DFT results

Task: estimate the PBE0 result for the Hᵢ–Ta_Hf complex in monoclinic hafnium oxide in P2₁/c.
Answer: binding energy E_b for Ta_Hf⁺¹ + Hᵢ⁺¹ ⇌ (Ta_Hf–Hᵢ)⁺² (positive means attraction) -0.15 eV, binding energy E_b for Ta_Hf⁺¹ + Hᵢ⁻¹ ⇌ (Ta_Hf–Hᵢ)⁰ (positive means attraction) 0.65 eV, binding energy E_b for Ta_Hf⁰ + Hᵢ⁻¹ ⇌ (Ta_Hf–Hᵢ)⁻¹ (positive means attraction) 0.23 eV and binding energy E_b for Ta_Hf⁻¹ + Hᵢ⁻¹ ⇌ (Ta_Hf–Hᵢ)⁻² (positive means attraction) -0.10 eV